Calculated properties

Au₂WTi₃ (#123) | PBEsol | density of states within about 0.2 eV of the Fermi level 1.003 states/eV per atom | spin polarisation near the Fermi level 6.91 % | shear modulus (Hill average) 50.04 GPa | Young's modulus (Hill average) 136.6 GPa | elastic constant C11 232.2 GPa | elastic constant C12 138.4 GPa
AlCu₂Ir (#139), on the lattice of NiCu2Al | r2SCAN+rVV10 | density of states within about 0.2 eV of the Fermi level 0.437 states/eV per atom | mean Fermi velocity 5.859 10⁵ m/s
AlPtNiMn (#216) | r2SCAN+rVV10 | density of states within about 0.2 eV of the Fermi level 0.595 states/eV per atom | mean Fermi velocity 5.119 10⁵ m/s | spin polarisation near the Fermi level -45.61 % | largest spin moment on one atom 3.926 μB
Ti2LiAl3 (Cmmm) | HSE06 | density of states within about 0.2 eV of the Fermi level 0.285 states/eV per atom
Zr2PdAu3Al2 (P3m1) | LDA | density of states within about 0.2 eV of the Fermi level 0.530 states/eV per atom
AlZn₂PdY (#44) | PBEsol | density of states within about 0.2 eV of the Fermi level 0.500 states/eV per atom | shear modulus (Hill average) 24.22 GPa | Young's modulus (Hill average) 67.04 GPa | Poisson's ratio (Hill average) 0.384 | longitudinal speed of sound in a polycrystal 4.421 km/s | transverse speed of sound in a polycrystal 1.917 km/s
BiSnCu (#186) | HSE06 | density of states within about 0.2 eV of the Fermi level 0.377 states/eV per atom
AlTaTiC (#187) | LDA | density of states within about 0.2 eV of the Fermi level 0.362 states/eV per atom
NbTa3Si2 (Fmm2) | r2SCAN | density of states within about 0.2 eV of the Fermi level 0.531 states/eV per atom | resistivity times mean free path, ρλ (mean over directions) 19.18 10⁻¹⁶ Ω m²
ordered Ti₀.₇₅Zr₀.₂₅ (#25) | optB88-vdW | density of states within about 0.2 eV of the Fermi level 1.226 states/eV per atom | mean Fermi velocity 2.243 10⁵ m/s
Ru₃Nb₂Ti (#123) | PBEsol | density of states within about 0.2 eV of the Fermi level 0.957 states/eV per atom | shear modulus (Hill average) 79.67 GPa | Young's modulus (Hill average) 216.0 GPa | elastic constant C11 366.4 GPa | elastic constant C12 182.4 GPa | elastic constant C13 201.1 GPa
Nb4RuAlN2 (P-6m2) | PBEsol | density of states within about 0.2 eV of the Fermi level 0.496 states/eV per atom | shear modulus (Hill average) 107.2 GPa | Young's modulus (Hill average) 277.3 GPa | elastic constant C11 370.0 GPa | elastic constant C12 120.5 GPa | elastic constant C13 164.2 GPa
CrCo5 (P-62m) | PBEsol (remark: doubtful) | density of states within about 0.2 eV of the Fermi level 1.067 states/eV per atom | spin polarisation near the Fermi level -21.01 % | shear modulus (Hill average) 141.2 GPa | Young's modulus (Hill average) 355.4 GPa | elastic constant C11 432.9 GPa | elastic constant C12 162.0 GPa
As5P3 (P3m1) | N12 | density of states within about 0.2 eV of the Fermi level 0.127 states/eV per atom
Al₃ZnZr₂ (#166) | SCAN | density of states within about 0.2 eV of the Fermi level 0.503 states/eV per atom
InPdCuLa (#160) | LAK | density of states within about 0.2 eV of the Fermi level 0.702 states/eV per atom | mean Fermi velocity 4.327 10⁵ m/s
CdRu₂Sc₃ (#123) | HSE06 (remark: doubtful) | density of states within about 0.2 eV of the Fermi level 0.579 states/eV per atom
ZrSeTe (C2/m), -0.8% uniaxial strain along [100] | r2SCAN+SOC | density of states within about 0.2 eV of the Fermi level 0.107 states/eV per atom
MnTiTe₄ (#164), at 2 GPa | r2SCAN+rVV10 | density of states within about 0.2 eV of the Fermi level 0.499 states/eV per atom | spin polarisation near the Fermi level 47.75 % | largest spin moment on one atom 3.543 μB
Al₆TaW (#12) | HISS | density of states within about 0.2 eV of the Fermi level 0.297 states/eV per atom
Mn₂LaSbAs (#63) | rev-vdW-DF2 | density of states within about 0.2 eV of the Fermi level 0.690 states/eV per atom | spin polarisation near the Fermi level -7.45 % | largest spin moment on one atom 1.974 μB
CoB (Pnma), -3% biaxial strain in the (010) plane | HSE06 | density of states within about 0.2 eV of the Fermi level 0.036 states/eV per atom | energy relative to the unstrained cell 25.56 meV/atom | mean in-plane stress, positive in tension -19.19 GPa
Ni₂CoMgC (#123) | PBEsol+SOC | density of states within about 0.2 eV of the Fermi level 0.698 states/eV per atom
CdNiYSi₂ (#119), on the lattice of YNiZnSi2 | LAK | density of states within about 0.2 eV of the Fermi level 0.214 states/eV per atom